| Crystal | Space group | System | Theory | net magnetization [Bohr magnetons per atom] | experiment |
|---|---|---|---|---|---|
| HfFe6Ge6 | P6/mmm | - | PBE | 0.0 | - |
| Li2MnF6 | P-31c | - | PBEsol | 0.3 | - |
| cubic Laves phase ZrFe2 | - | -2.25% uniaxial deformation along [110] | PBEsol | 1.0 | unstrained ZrFe2 (cubic Laves, Fd-3m): saturation moment per atom 1.04 μB (polycrystal, 4.2 K, saturation magnetization) |
| Ba2CoMnO5 | Ima2 | - | PBE+U | 0.0 | - |